First-principles data

zirconium disilicide (ZrSi₂) [No. 63], Rh_Si center, most favorable crystallographically distinct site by r2SCAN meta-GGA → Bader charge on Rh -0.94 e, magnetic moment on the Rh atom 0 μ_B, V_rel 0.6 Å3, shortest Rh-Si interatomic distance 2.51 Å, shortest Rh-Zr interatomic distance 2.86 Å
interstitial Rh in amorphous GeS₂, charge: +1, configurational average over supercells by r2SCAN meta-GGA (remark: a learned potential made the glass) → Rh Bader charge, transition-state configuration of migration 0.36 e, N↑ − N↓ at the saddle point of migration 0.0 μ_B, minimum Rh–neighbour separation at the saddle point of the migration path 2.25 Å, host strain energy at the saddle point of the hop 1.05 eV